| Crystal | Symmetry | Theory | Remark | Computed lowest direct bandgap [eV] |
|---|---|---|---|---|
| tetragonal calcium zinc oxide (Ca4ZnO5) | I4 | HSE06 | - | 4.92 |
| tetragonal Bi2ClO4Tm | P4/mmm | HSE06 | 4f levels left out | 2.67 |